{"formula": "Ta2N", "sg": "P-31m, #162", "case": "Os diffusion by exchange with a vacancy, Ta-site substitutional–vacancy pair, vacancy also on the Ta site", "xc": "r²SCAN", "net Bader charge of the Os atom in the transition state [e]": -0.83, "μ(Os) at the transition state [μB]": 0, "saddle-point relaxation volume [Å³]": -0.3, "nearest osmium-nitrogen distance at the transition state [Å]": 2.09, "nearest osmium-tantalum distance at the transition state [Å]": 2.56}